Simulation summary

K3CsH4 (I4/mmm) by LDA → calculated smallest direct gap 2.045 eV
Al2AsSb (P-4m2), uniaxial [110] strain of -1% by GAM → volume 27.2 Å³/atom
Ca2SeTe (P4/mmm) by r2SCAN → energy relative to the R-3m structure 27.52 meV/atom
Cu7Al (Fm-3m) by PBEsol → density of states within about 0.2 eV of the Fermi level 0.267 states/eV per atom
Zn2HgCd3Te6 (P3m1) by r2SCAN → lowest optical phonon at the zone centre (negative if imaginary) 17.10 cm⁻¹
TaHfTiGe6 (P2), pressurized to 4.5 GPa by r2SCAN → lowest optical phonon at the zone centre (negative if imaginary) 87.00 cm⁻¹
Al2Rh4NbTi (Pmm2) by SevenNet-l3i5 (machine-learned potential) → volume 15.0 Å³/atom
Ta2ScLaO8 (C2), -3% (100) biaxial strain, out-of-plane dimension fixed by optB88-vdW → calculated smallest direct gap 3.829 eV
Cu3AsSeS3 (R3m) by r²SCAN+D4 → volume 18.7 Å³/atom
Cs2SrMg2S4 (C2/m) by PBEsol → lowest optical phonon at the zone centre (negative if imaginary) 39.07 cm⁻¹
AgRh2La2 (P2/m), +1.2% isotropic strain within the (001) plane by PET-MAD-S 1.6 (machine-learned potential) → energy relative to the unstrained cell 2.766 meV/atom, mean in-plane stress, positive in tension 1.564 GPa
ScNb2Ru3 (P4/mmm) by PBEsol → resistivity times mean free path, ρλ (along c) 29.28 10⁻¹⁶ Ω m², Poisson's ratio (Hill average) 0.346, longitudinal speed of sound in a polycrystal 5.746 km/s, transverse speed of sound in a polycrystal 2.790 km/s, elastic Debye temperature 373.5 K
La2AsS (P4/mmm) by PBEsol → density of states within about 0.2 eV of the Fermi level 0.391 states/eV per atom, mean Fermi velocity 6.409 10⁵ m/s, shear modulus (Hill average) 44.64 GPa, Young's modulus (Hill average) 112.9 GPa, elastic constant C11 135.1 GPa, elastic constant C12 79.97 GPa
Ir2MoTa (Pmmm) by RPA@r²SCAN → formation energy -0.48 eV/atom
Ni2AlCu3 (P3m1) by PET-OMat-S (machine-learned potential) → shear modulus (Hill average) 56.80 GPa, Young's modulus (Hill average) 150.8 GPa, elastic constant C11 213.6 GPa, elastic constant C12 114.0 GPa, elastic constant C13 95.56 GPa, elastic constant C33 273.0 GPa
Ga2MgTe4 (R-3m) by r²SCAN+D3(BJ) → lowest optical phonon at the zone centre (negative if imaginary) 28.74 cm⁻¹
Ni5Ta (P-62m) by vdW-DF-cx → density of states within about 0.2 eV of the Fermi level 0.785 states/eV per atom
NbS2 (R-3m) by r²SCAN+D3(BJ) → volume 19.8 Å³/atom
In4ZnN4S (R3m) by HSE06 → calculated band gap 0.45 eV
Bi2SSe2 (R-3m) by optB86b-vdW → formation energy -0.45 eV/atom
AuLa2LiO2Te2 (P-4m2), +1.5% (001) biaxial strain, out-of-plane dimension fixed by r2SCAN → mean distance to the nearest neighbour 2.627 Å, shortest distance from Te to its first shell of neighbours 2.822 Å, longest distance from Te to its first shell of neighbours 2.822 Å
NiMoTi2 (Cmmm) by HSE06 → density of states within about 0.4 eV of the Fermi level 0.612 states/eV per atom
CuPdW (Cmcm) by PET-OMat-S (machine-learned potential) → volume 14.3 Å³/atom
WNa3O3F3 (R3), uniaxial [0001] strain of -1.2% by r2SCAN → lattice constant a 5.608 Å, lattice constant c 14.42 Å, density 4.537 g/cm³, mean distance to the nearest neighbour 2.024 Å, shortest distance from W to its first shell of neighbours 1.770 Å, longest distance from W to its first shell of neighbours 1.770 Å